AlN (aluminum nitride), Sc-on-Al substitution neighboring a Li-on-Al substitution (Sc_Al–Li_Al), charge +1, spin 3/2, about Cs symmetry, nucleus: Al with 4 N at 1.85 to 1.91 Å, 1.91 Å from the atom with the most spin, mean of 2 alike / r2SCAN on HSE06 geometries (remark: the isotropic part lacks core polarization) / a_iso(²⁷Al): -8.47 MHz / ²⁷Al anisotropic hyperfine constant b (A∥ = a + 2b): 0.38 MHz
sapphire (alumina), Mg-on-Al substitution neighboring a Hf-on-Al substitution (Mg_Al–Hf_Al), charge -1, spin 1/2, about C3 symmetry, nucleus: Al with 6 O at 1.82 to 2.00 Å, 2.9 Å from the atom with the most spin, mean of 3 alike / HSE06 (remark: the isotropic part lacks core polarization) / a_iso(²⁷Al): 13.2 MHz / ²⁷Al anisotropic hyperfine constant b (A∥ = a + 2b): 0.49 MHz